Computed values

According to harmonic transition-state theory on optB88-vdW//rev-vdW-DF2, the dissociation of CH3NH2* into CH3NH* and H* on Si-terminated hexagonal MoSi2(10-11) (remark: the same calculation in rev-vdW-DF2 missed its lab check on barriers) has a log10 of the forward rate constant in s⁻¹ (200 °C) of 5.3, a log10 of the forward rate constant in s⁻¹ (300 °C) of 6.6, a log10 of the forward rate constant in s⁻¹ (400 °C) of 7.6, a log10 of the backward rate constant in s⁻¹ (300 °C, per site at unit coverages) of 0.8 and a log10 of the reaction probability per collision from the gas (300 °C) of -0.3.

At the harmonic transition-state theory on RPBE//rev-vdW-DF2 level, cleavage of iodine from surface-bound SiI3OH, with SiI2OH and I both staying adsorbed, on tetragonal WSi2(112) terminated by silicon (remark: the reactant is unbound in this method, so this means little) shows a log10 of the forward rate constant in s⁻¹ (200 °C) of 11.3, a log10 of the forward rate constant in s⁻¹ (300 °C) of 11.6 and a log10 of the forward rate constant in s⁻¹ (400 °C) of 11.8.

According to harmonic transition-state theory on r2SCAN+rVV10//rev-vdW-DF2, the reaction Ta((CH3)3CN)(N(CH3)2)3(NH2)* → Ta((CH3)3CN)(HN(CH3)2)(N(CH3)2)2(NH)* on N-terminated ε-TaN(10-11) (remark: the same calculation in rev-vdW-DF2 missed its lab check on barriers) has a log10 of the forward rate constant in s⁻¹ (200 °C) of -0.4, a log10 of the forward rate constant in s⁻¹ (300 °C) of 1.8, a log10 of the forward rate constant in s⁻¹ (400 °C) of 3.4 and a log10 of the backward rate constant in s⁻¹ (300 °C) of 2.1.

According to harmonic transition-state theory on optB88-vdW//rev-vdW-DF2, the reaction cyclo[CH2CH2CH2CHCHCH]* → chd* + H* on Si-terminated TiSi(210) (axes b < c < a) (chd: 1,3-cyclohexadiene) (remark: the same calculation in rev-vdW-DF2 missed its lab check on barriers) has a log10 of the forward rate constant in s⁻¹ (200 °C) of 4.4, a log10 of the forward rate constant in s⁻¹ (300 °C) of 5.8, a log10 of the forward rate constant in s⁻¹ (400 °C) of 6.8 and a log10 of the backward rate constant in s⁻¹ (300 °C, per site at unit coverages) of 7.6.

At the harmonic transition-state theory on rev-vdW-DF2 level, the Langmuir-Hinshelwood step O* + C5H5* → OH* + cyclo[CCHCHCHCH]* on the (0001) facet of Ru (remark: this method missed its lab check on barriers) shows a log10 of the forward rate constant in s⁻¹ (200 °C, per site at unit coverages) of -4.4, a log10 of the forward rate constant in s⁻¹ (300 °C, per site at unit coverages) of -1.4, a log10 of the forward rate constant in s⁻¹ (400 °C, per site at unit coverages) of 0.8 and a log10 of the backward rate constant in s⁻¹ (300 °C, per site at unit coverages) of 7.4.

According to harmonic transition-state theory on r2SCAN+rVV10//rev-vdW-DF2, the reaction Me-amd* → CH3CNCH3* + CH3N* on Al-terminated RuAl(100) (Me-amd: N,N'-dimethylacetamidinate) (remark: the same calculation in rev-vdW-DF2 missed its lab check on barriers) has a log10 of the forward rate constant in s⁻¹ (200 °C) of -1.8, a log10 of the forward rate constant in s⁻¹ (300 °C) of 0.7, a log10 of the forward rate constant in s⁻¹ (400 °C) of 2.4 and a log10 of the backward rate constant in s⁻¹ (300 °C, per site at unit coverages) of 7.4.

According to harmonic transition-state theory on r2SCAN+rVV10//rev-vdW-DF2, CHCHCHCHCHC* → CHCHCCHCHC* + H* on Ni(111) (remark: the same calculation in rev-vdW-DF2 missed its lab check on barriers) has a log10 of the forward rate constant in s⁻¹ (200 °C) of 7.4, a log10 of the forward rate constant in s⁻¹ (300 °C) of 8.5, a log10 of the forward rate constant in s⁻¹ (400 °C) of 9.2 and a log10 of the backward rate constant in s⁻¹ (300 °C, per site at unit coverages) of 8.0.

According to harmonic transition-state theory on rev-vdW-DF2, the reaction Al(CH3CH(CH2)CH3)3I* + Cu* → Al(CH3CH(CH2)CH3)2I* + Cu(CH3CH(CH2)CH3)* on Al-terminated θ-CuAl2(001) (remark: this method missed its lab check on barriers; the surface itself rearranges; the saddle is only one stage's, and another may be higher; DFT didn't follow the whole path; the saddle is mainly another motion than the bond's breaking) has a log10 of the forward rate constant in s⁻¹ (200 °C, per site at unit coverages) of 7.4, a log10 of the forward rate constant in s⁻¹ (300 °C, per site at unit coverages) of 8.4 and a log10 of the forward rate constant in s⁻¹ (400 °C, per site at unit coverages) of 9.0.

At the harmonic transition-state theory on rev-vdW-DF2 level, the reaction Cu(P(CH3)3)(Cp)* + O* → Cu(cyclo[CCHCHCHCH])(P(CH3)3)* + OH* on Cu(111) (remark: this method missed its lab check on barriers; a lower minimum lies just before the saddle) shows a log10 of the forward rate constant in s⁻¹ (200 °C, per site at unit coverages) of 11.4, a log10 of the forward rate constant in s⁻¹ (300 °C, per site at unit coverages) of 11.7 and a log10 of the forward rate constant in s⁻¹ (400 °C, per site at unit coverages) of 11.9.

According to harmonic transition-state theory on optB88-vdW//rev-vdW-DF2, BH2OH* → BHOH* + H* on Mo(110) (remark: the same calculation in rev-vdW-DF2 missed its lab check on barriers) has a log10 of the forward rate constant in s⁻¹ (200 °C) of 10.4, a log10 of the forward rate constant in s⁻¹ (300 °C) of 11.0, a log10 of the forward rate constant in s⁻¹ (400 °C) of 11.3, a log10 of the backward rate constant in s⁻¹ (300 °C, per site at unit coverages) of 8.9 and a log10 of the reaction probability per collision from the gas (300 °C) of 0.0.

At the harmonic transition-state theory on RPBE//rev-vdW-DF2 level, the reaction cyclo[C(CH2CH3)CH2CH2CHCH]* → EtCpH* + H* on Al/Ir-terminated IrAl(110) (EtCpH: 1-ethylcyclopentadiene) (remark: the barrier may be too low, as DFT didn't follow the whole path) shows a log10 of the forward rate constant in s⁻¹ (200 °C) of 7.1, a log10 of the forward rate constant in s⁻¹ (300 °C) of 8.2, a log10 of the forward rate constant in s⁻¹ (400 °C) of 8.9 and a log10 of the backward rate constant in s⁻¹ (300 °C, per site at unit coverages) of 1.3.

According to harmonic transition-state theory on rev-vdW-DF2, cyclo[CCHCH(O)CHCH]* → CHCH(O)CHCHC* on W(110) (remark: this method missed its lab check on barriers) has a log10 of the forward rate constant in s⁻¹ (200 °C) of 8.5, a log10 of the forward rate constant in s⁻¹ (300 °C) of 9.2, a log10 of the forward rate constant in s⁻¹ (400 °C) of 9.8 and a log10 of the backward rate constant in s⁻¹ (300 °C) of 3.8.

At the harmonic transition-state theory on rev-vdW-DF2 level, CHNC(CH3)NC* → CNC(CH3)NC* + H* on Co(0001) (remark: this method missed its lab check on barriers) shows a log10 of the forward rate constant in s⁻¹ (200 °C) of 12.5, a log10 of the forward rate constant in s⁻¹ (300 °C) of 12.8, a log10 of the forward rate constant in s⁻¹ (400 °C) of 13.0 and a log10 of the backward rate constant in s⁻¹ (300 °C, per site at unit coverages) of 6.4.

At the harmonic transition-state theory on rev-vdW-DF2 level, the reaction Rh(acac)(CO)2* → Rh(CO)2* + acac* on Rh(111) precovered with 10.2 O per nm² (1.57 nm² cell, acac: acetylacetonate) (remark: this method missed its lab check on clean surfaces' barriers; a lower path may have been missed; may be too fast, as any rise to the separated fragments isn't counted) shows a log10 of the forward rate constant in s⁻¹ (200 °C) of 5.8, a log10 of the forward rate constant in s⁻¹ (300 °C) of 7.1 and a log10 of the forward rate constant in s⁻¹ (400 °C) of 8.0.

At the harmonic transition-state theory on RPBE//rev-vdW-DF2 level, the reaction Ni(CO)4* → Ni(CO)3* + CO* on Al/Ni-terminated NiAl(110) precovered with 2.1 C2H5 per nm² (in-plane cell area 0.94 nm²) (remark: an adsorbed state may be short-lived; no saddle was found on the path; may be too fast, as any rise to the separated fragments isn't counted) shows a log10 of the forward rate constant in s⁻¹ (200 °C) of 13.0, a log10 of the forward rate constant in s⁻¹ (300 °C) of 13.1 and a log10 of the forward rate constant in s⁻¹ (400 °C) of 13.1.

According to harmonic transition-state theory on rev-vdW-DF2, the reaction COOH* → CO2* + H* on Ni-terminated δ-Ni2Si(100) (axes b < a < c) (remark: this method missed its lab check on barriers) has a log10 of the forward rate constant in s⁻¹ (200 °C) of 2.7, a log10 of the forward rate constant in s⁻¹ (300 °C) of 4.6, a log10 of the forward rate constant in s⁻¹ (400 °C) of 5.9 and a log10 of the backward rate constant in s⁻¹ (300 °C, per site at unit coverages) of 3.6.